Calculated properties

compound  symmetry  system  functional  remark  result
monoclinic Pd13Ga5  C2/m, no. 12  (11-2) surface plane  RPBE  on (11−2), next to Ga and Pd  RPBE activation energy for O2* dissociation 0.145 eV; dissociative chemisorption energy of O2 with fragments on neighbouring sites at the RPBE level -1.82 eV; RPBE energy of the O2 dissociation transition state relative to the gas-phase molecule and clean surface -0.17 eV
monoclinic K2Ti8O17  C2/m, no. 12  -  r2SCAN+U  -  formation energy from the elements -3.19 eV/atom
cubic Zr2IrZn  Fm-3m, no. 225  (211) surface plane  r2SCAN meta-GGA  -  surface energy γ 1.50 J/m2
hexagonal Ir2Ge3  P63/mmc, no. 194  (10-10) surface plane  r2SCAN meta-GGA  -  surface energy γ 1.12 J/m2